Computed values

| crystal | symmetry | functional | remark | highest zone-center phonon [cm-1] |
|---|---|---|---|---|
| Ba2CuO3 | No. 71 | r2SCAN | without LO-TO splitting | 453 |
| ScInS2 | P63/mmc | r2SCAN | without LO-TO splitting | 367 |
| BaGe6N8 | No. 44 | r2SCAN | without LO-TO splitting | 911 |
| SnGeO3 | No. 148 | r²SCAN+rVV10 | without LO-TO splitting | 730 |
| ordered Mg0.25Cd0.75Te | No. 38 | r²SCAN+rVV10 | without LO-TO splitting | 256 |
| Ba2Sb2O5 | No. 14 | r2SCAN | without LO-TO splitting | 657 |
| RuAsO4 | No. 109 | PBEsol+U | without LO-TO splitting | 821 |
| SrZn(CN2)2 | Cmcm | r2SCAN | has imaginary modes; without LO-TO splitting | 2246 |